Computed values

Crystal, Space group, Functional, Remark, Result
USbSe, #129, DFT (r2SCAN), -, density 9.22 g/cm³; energy above competing phases -95 meV/atom; cohesive energy 4.73 eV/atom; states at Fermi level 0.60 per eV per atom
TbRhIn5, P4/mmm, DFT (PBE), 4f moments left out, net moment 0.00 μB per atom
SrCu2Sn2, #139, DFT (r2SCAN), -, energy of formation -0.35 eV per atom
CsNaMgO2, #15, DFT (r2SCAN), -, net moment 0.00 μB per atom
CaVO3, C2/c, r2SCAN+U, -, volume 10.8 Å³ per atom
Na2CaHg3Bi3, #193, DFT (r2SCAN), -, density 7.84 g/cm³; energy above competing phases 84 meV/atom; cohesive energy 1.69 eV/atom; states at Fermi level 0.30 per eV per atom
ZrOSe, #62, DFT (PBE), -, energy of formation -2.26 eV per atom
CaAg2O4, I41/a, DFT (r2SCAN), -, energy of formation -1.11 eV per atom
Sr3PCl3, #221, "HSE06, on r2SCAN's cells", -, HSE06 gap's slope with pressure -67.6 meV per GPa
Li2CuF5, #15, DFT (r2SCAN), -, volume 10.5 Å³ per atom
ScIr2Sb, #139, DFT (r2SCAN), -, density 13.77 g/cm³; energy above competing phases 162 meV/atom; cohesive energy 5.83 eV/atom; states at Fermi level 0.20 per eV per atom
K2MgHfSe4, #10, hybrid DFT (HSE06), -, calculated band gap 1.79 eV
KCrBr3, #62, r2SCAN+rVV10, -, largest atomic moment 3.65 μB; magnetisation 0.34 T; size of the spin polarisation at Fermi level 100 %; lead of parallel spins over the best other order 38 meV per magnetic atom
Au2Sc5F21, #2, r2SCAN+rVV10, -, bulk modulus 36 GPa
Li7Ni2Rh5B4, #38, DFT (r2SCAN), -, net moment 0.00 μB per atom
Na4TlCl5, #12, r2SCAN+rVV10, -, density 3.31 g/cm³; energy above competing phases 33 meV/atom; cohesive energy 3.27 eV/atom